| Crystal | Symmetry | Theory | Smallest first-neighbour distance of manganese [Å] | Maximum first-shell Mn–neighbour separation r$_{max}$ [Å] |
|---|---|---|---|---|
| Ti$_7$MnGe$_4$ | C2/m | PBEsol | 2.522 | 2.545 |